With PET-MAD-S 1.6 (machine-learned potential), we obtain for a 2D slab of MoWS<sub>2</sub>Te<sub>2</sub> (remark: doubtful: the cell and its end members may not have kept one structure) a ΔE<sub>mix</sub> vs. isostructural 2D WSTe and 2D MoSTe of 3.447 meV atom⁻¹.